First-principles data

| Crystal | Space group | System | Theory | Result |
|---|---|---|---|---|
| Zn<sub>7</sub>O<sub>6</sub>S | #4 | temperature: 300 | HSE06 | average isotopically pure lattice thermal conductivity at 300 K (BTE, HSE06) 19.87 W/(m K); relative weight of the four-phonon channel in the scattering of phonons that carry heat, from HSE06-based Boltzmann transport at 300 K 8.5 %; mean free path above which phonons carry half of the heat at 300 K (Boltzmann transport, HSE06) 202.8 nm |
| BeB<sub>2</sub>CN<sub>4</sub> | #59 | - | HSE06+D3 | average isotopically pure lattice thermal conductivity at 300 K (BTE, HSE06) 75.94 W/(m K) |